DFT results

r²SCAN gives tetragonal MgZr3 (I4/mmm) (under biaxial strain of -1.5% in the (001) plane) (remark: doubtful: the average over energy may be far from the value at the Fermi level itself, and can even change the other way) an electronic DOS in a window of about ±0.2 eV centered on the Fermi energy of 0.778 states/eV per atom.

r2SCAN+rVV10 predicts that CoCN2 (P63/mmc) (-1% biaxial strain in the (0001) plane) has an electronic DOS in a window of about ±0.2 eV centered on the Fermi energy of 0.324 states/eV per atom, a strain energy per atom of 1.566 meV per atom and a mean in-plane stress (negative in compression) of -2.771 GPa.

PBEsol gives SrPdAg4 (P-6m2) (-3% biaxial strain in the (10-10) plane) an electronic DOS in a window of about ±0.2 eV centered on the Fermi energy of 0.279 states/eV per atom, a strain energy per atom of 18.84 meV per atom and a mean in-plane stress (negative in compression) of -4.960 GPa.

r²SCAN predicts that rhombohedral AgInSe2 (R-3m) (-0.75% strain applied along the [1-100] axis) has an electronic DOS in a window of about ±0.2 eV centered on the Fermi energy of 0.219 states/eV per atom, an average Fermi velocity of 3.481 10⁵ m/s, a strain energy per atom of 0.314 meV per atom and a tension-positive uniaxial stress of -0.593 GPa.

HSE06 gives trigonal Sn3Pb3Si2 (P3m1) (under biaxial strain of +0.5% in the (0001) plane) an electronic DOS in a window of about ±0.2 eV centered on the Fermi energy of 0.145 states/eV per atom, a strain energy per atom of 0.483 meV per atom and a mean in-plane stress (negative in compression) of 0.478 GPa.

PBEsol gives trigonal RuCo3Ni2 (P3m1) an electronic DOS in a window of about ±0.2 eV centered on the Fermi energy of 1.140 states/eV per atom, a spin polarization near EF of -49.61 %, a Voigt–Reuss–Hill shear modulus of 115.9 GPa, a VRH-averaged elastic modulus E of 301.0 GPa, an elastic constant C11 of 421.5 GPa and an elastic constant C12 of 187.2 GPa.

r2SCAN+SOC gives Ta4C2PS (P-6m2) an electronic DOS in a window of about ±0.2 eV centered on the Fermi energy of 0.326 states/eV per atom.

MS0 predicts that trigonal Nb2Ru (P-3m1) (under 6 GPa) has an electronic DOS in a window of about ±0.2 eV centered on the Fermi energy of 0.416 states/eV per atom.

LDA gives β1-Cu3Al (uniaxially strained by +2% along [001], zero transverse strain) an electronic DOS in a window of about ±0.2 eV centered on the Fermi energy of 0.258 states/eV per atom, an average Fermi velocity of 12.14 10⁵ m/s, a strain energy per atom of 2.813 meV per atom and a tension-positive uniaxial stress of 3.410 GPa.

r²SCAN predicts that SnGe4Pb (Imm2) (at 3 GPa) has an electronic DOS in a window of about ±0.2 eV centered on the Fermi energy of 0.117 states/eV per atom.

PBEsol gives tetragonal Nb2MoPd (P4/mmm) an electronic DOS in a window of about ±0.2 eV centered on the Fermi energy of 0.923 states/eV per atom, an average Fermi velocity of 3.884 10⁵ m/s, a Voigt–Reuss–Hill shear modulus of 63.52 GPa, a VRH-averaged elastic modulus E of 173.4 GPa, an elastic constant C11 of 315.5 GPa and an elastic constant C12 of 174.8 GPa.

HSE06 predicts that hexagonal ScZr2Zn6 (P6/mmm) has an electronic DOS in a window of about ±0.2 eV centered on the Fermi energy of 0.471 states/eV per atom.

PBEsol predicts that orthorhombic SrBaAl2 (Amm2) has an electronic DOS in a window of about ±0.2 eV centered on the Fermi energy of 1.130 states/eV per atom, an average Fermi velocity of 2.514 10⁵ m/s, a Voigt–Reuss–Hill shear modulus of 10.53 GPa, a VRH-averaged elastic modulus E of 27.87 GPa, a directionally averaged bare plasma frequency of 2.659 eV and a product of resistivity and electron mean free path, averaged over directions of 20.99 10⁻¹⁶ Ω m².

HSE12 gives orthorhombic Ta4CoCuAl4 (Amm2) an electronic DOS in a window of about ±0.2 eV centered on the Fermi energy of 0.335 states/eV per atom, a spin polarization near EF of 7.83 % and a highest spin moment of any atom of 1.853 μ_B.

HSE03 gives tetragonal FeCu2Sn4 (I4/mmm) an electronic DOS in a window of about ±0.2 eV centered on the Fermi energy of 0.308 states/eV per atom.

r²SCAN gives rhombohedral Cr3N2 (R-3m) an electronic DOS in a window of about ±0.2 eV centered on the Fermi energy of 0.696 states/eV per atom.

PBEsol predicts that monoclinic SnGe9 (Cm) has an electronic DOS in a window of about ±0.2 eV centered on the Fermi energy of 0.031 states/eV per atom, a Voigt–Reuss–Hill shear modulus of 42.91 GPa, a VRH-averaged elastic modulus E of 105.1 GPa, an isotropic Poisson ratio (VRH) of 0.225, a Vickers hardness (empirical model) of 6.479 GPa and a longitudinal acoustic velocity (polycrystalline average) of 4.748 km s⁻¹.

r2SCAN+SOC gives rhombohedral Si4GeSn3 (R3m) (under biaxial strain of -2% in the (0001) plane) an electronic DOS in a window of about ±0.2 eV centered on the Fermi energy of 0.187 states/eV per atom.

rev-vdW-DF2 gives tetragonal ZrNb2Mo3 (P4/mmm) an electronic DOS in a window of about ±0.2 eV centered on the Fermi energy of 1.029 states/eV per atom.

optB88-vdW predicts that rhombohedral InCrO2 (R-3m) (under biaxial strain of +1.5% in the (11-20) plane) has an electronic DOS in a window of about ±0.2 eV centered on the Fermi energy of 0.292 states/eV per atom, an average Fermi velocity of 2.261 10⁵ m/s and a highest spin moment of any atom of 2.807 μ_B.

r²SCAN gives tetragonal Y3Co2Ga (P4/mmm) an electronic DOS in a window of about ±0.2 eV centered on the Fermi energy of 0.472 states/eV per atom, a Voigt–Reuss–Hill shear modulus of 46.59 GPa, a VRH-averaged elastic modulus E of 114.9 GPa, an elastic constant C11 of 130.2 GPa, an elastic constant C12 of 37.64 GPa and an elastic constant C13 of 44.31 GPa.

mBEEF gives tetragonal Y3Hg2Ga (P4/mmm) (in the Y3Au2Ga lattice) an electronic DOS in a window of about ±0.2 eV centered on the Fermi energy of 0.632 states/eV per atom.

HSE06 predicts that orthorhombic Zr2RuSi2 (Immm) (+0.5% strain applied along the [001] axis) has an electronic DOS in a window of about ±0.2 eV centered on the Fermi energy of 0.426 states/eV per atom, a strain energy per atom of 0.366 meV per atom and a tension-positive uniaxial stress of 1.478 GPa.

PBEsol predicts that trigonal TiNbSnC (P-3m1) (in the TiNbGaC lattice) has an electronic DOS in a window of about ±0.2 eV centered on the Fermi energy of 0.418 states/eV per atom.

HSE06 gives Ti2VCu (P42/mmc) (on the lattice of Ti2VAu) an electronic DOS in a window of about ±0.2 eV centered on the Fermi energy of 0.709 states/eV per atom.

r2SCAN-L gives BaZnGa3 (I-4m2) an electronic DOS in a window of about ±0.2 eV centered on the Fermi energy of 0.355 states/eV per atom.

LDA predicts that monoclinic Ga2Ge (C2/m) (remark: doubtful: the cells may differ in a second way, such as a distortion that only some of them made, so their differences needn't come from the stated change) has an electronic DOS in a window of about ±0.2 eV centered on the Fermi energy of 0.417 states/eV per atom and an average Fermi velocity of 11.82 10⁵ m/s.

HSE06 predicts that Pd2In3 (P-3m1) (-2.4% uniaxial strain along [0001]) has an electronic DOS in a window of about ±0.2 eV centered on the Fermi energy of 0.224 states/eV per atom, a strain energy per atom of 7.223 meV per atom and a tension-positive uniaxial stress of -5.333 GPa.

r²SCAN predicts that cubic HfCo2Ga (Fm-3m) (uniaxially strained by -3% along [111], zero transverse strain) has an electronic DOS in a window of about ±0.2 eV centered on the Fermi energy of 0.315 states/eV per atom, an average Fermi velocity of 4.462 10⁵ m/s, a spin polarization near EF of 83.39 %, a highest spin moment of any atom of 0.736 μ_B, a strain energy per atom of 13.25 meV per atom and a tension-positive uniaxial stress of -11.15 GPa.

optB88-vdW predicts that rhombohedral TaNbC2 (R3m) has an electronic DOS in a window of about ±0.2 eV centered on the Fermi energy of 0.098 states/eV per atom.

HISS predicts that tetragonal CuNi4AlP (P4/mmm) (in the PdNi4AlP lattice) has an electronic DOS in a window of about ±0.2 eV centered on the Fermi energy of 0.295 states/eV per atom.

r2SCAN+SOC predicts that orthorhombic LaYCu2Al6 (Amm2) has an electronic DOS in a window of about ±0.2 eV centered on the Fermi energy of 0.251 states/eV per atom.